Computed values

DFT-r2SCAN run on Mn3NbO6 (#1) finished: magnetic moment = 0.00 Bohr magnetons per atom
r2SCAN+rVV10 run on Li9Ni2O4F5 (#71) finished: cell volume per atom = 8.5 Å³ per atom
DFT-HSE06 run on Cs4Au3PH2 (#38) finished: theoretical band gap = 1.44 eV
r2SCAN+U+rVV10 run on Na3TiCl6 (#14) finished: transport spin polarization for the optimal current direction = 0.0 %, largest altermagnetic splitting between spin-up and spin-down bands = 0.00 eV, average altermagnetic spin splitting = 0.000 eV, energy of the lowest non-altermagnetic order relative to the lowest altermagnetic order = -0.5 meV per magnetic atom
GW (G₀W₀@HSE06) run on Li3Y2P3 (#166), start: HSE06 finished: theoretical band gap = 0.63 eV
DFT-r2SCAN run on K3Pb4O6 (R3) finished: formation energy = -1.25 eV atom⁻¹
DFT-PBE run on EuMgPd2 (P63/mmc) finished: crystal density = 7.55 g/cm^3, formation energy with respect to competing phases = 53 meV per atom, cohesive energy E_c = 3.38 eV atom⁻¹, electronic DOS g(E_F) = 1.12 per eV per atom
r2SCAN+rVV10 run on Cs2KAg2Cl5 (#71) finished: magnetic moment = 0.00 Bohr magnetons per atom
DFT-HSE06 run on KSnP (#164) finished: theoretical band gap = 1.30 eV
r2SCAN+U+rVV10 run on MnFeCl4 (R-3m) finished: crystal density = 3.15 g/cm^3, formation energy with respect to competing phases = 2 meV per atom
r2SCANh run on MgSiN2 (#26) finished: magnetic moment = 0.00 Bohr magnetons per atom
the learned potential PET-OMat, at its own relaxed structure and not DFT's run on K4SmRhZn2 (#164) finished: volume V after geometry optimisation with a machine-learned force field = 43.12 Å³ per atom, formation energy from a machine learning potential at its own optimized geometries = -0.188 eV atom⁻¹, MLIP energy above competing phases (MLIP-relaxed structures) = 89 meV per atom
DFT-r2SCAN run on CaIr2In (Pmma) finished: crystal density = 10.88 g/cm^3, formation energy with respect to competing phases = 164 meV per atom, cohesive energy E_c = 5.01 eV atom⁻¹, electronic DOS g(E_F) = 0.82 per eV per atom
DFT-PBEsol run on LiSr2FeN2 (#136), compare: mixture finished: GGA-PBEsol atomic volume = 17.58 Å³ per atom, formation energy calculated with the PBEsol functional = -0.531 eV atom⁻¹, highest PBEsol on-site magnetic moment = 2.17 μB
DFT-r2SCAN run on V4SeS3 (Cmcm) finished: crystal density = 4.81 g/cm^3, formation energy with respect to competing phases = 11 meV per atom, cohesive energy E_c = 5.00 eV atom⁻¹
r2SCAN+U run on FeVO4 (#20) finished: crystal density = 2.25 g/cm^3, formation energy with respect to competing phases = 60 meV per atom [observed: FeVO4 (phase not stated): density = 3.65 g/cm³ (crystalline phase)]
a study of an altermagnet's splitting in HSE06 (with r2SCAN's k-mesh correction) run on CuFeO(AsO4) (#15) (remark: from a coarse k-mesh) finished: HSE06 mean altermagnetic band splitting = 0.083 eV
r2SCAN+rVV10 run on Fe2O(OH)2Cl2 (#12) finished: cell volume per atom = 13.1 Å³ per atom
r2SCAN+D4 run on P4TeS4 (#2) finished: cell volume per atom = 26.8 Å³ per atom
r2SCAN+D4 run on Hf3Rh3BiSb2 (#156) finished: formation energy = -0.94 eV atom⁻¹
DFT-r2SCAN run on CaBe2(BO3)2 (C2/c) finished: formation energy = -2.91 eV atom⁻¹
DFT-r2SCAN run on CuZrF6 (#139) finished: formation energy = -3.17 eV atom⁻¹
DFT-r2SCAN run on CuAl2-type TiN2 finished: magnetic moment = 0.00 Bohr magnetons per atom
r2SCAN+rVV10 run on CsAu3O2 (#164) finished: cell volume per atom = 23.7 Å³ per atom
DFT-r2SCAN run on Zr7Zn2Te2 (#12) finished: maximum magnetic moment on an individual atom = 0.19 μB, saturation magnetization = 0.00 T, spin polarization ratio at the Fermi energy (absolute value) = 0.0 %, E(lowest non-FM order) − E(FM) = -1 meV per magnetic atom
DFT-r2SCAN run on Sr4Fe3CrO8 (#139) finished: cell volume per atom = 13.7 Å³ per atom
r2SCAN+D4 run on C4S6 (P-1) finished: magnetic moment = 0.00 Bohr magnetons per atom
DFT-PBE run on Ta6CoGe2 (P-62m) finished: cell volume per atom = 16.7 Å³ per atom
DFT-r2SCAN run on Mn2Ir2Al (#123) finished: cell volume per atom = 13.9 Å³ per atom
DFT-r2SCAN run on beta-V2O5 (P21/m) finished: magnetic moment = 0.00 Bohr magnetons per atom
DFT-r2SCAN run on cerussite (PbCO3) (Pnma) finished: crystal density = 6.58 g/cm^3, formation energy with respect to competing phases = -75 meV per atom, cohesive energy E_c = 5.28 eV atom⁻¹ [observed: density = 6.6 g/cm³ (cerussite, average for mineral), cohesive energy = 2358.3 kJ/mol (298.15 K, atomisation enthalpy at 298 K)]
r2SCAN+rVV10 run on BaSrI3 (Cm) finished: cell volume per atom = 41.8 Å³ per atom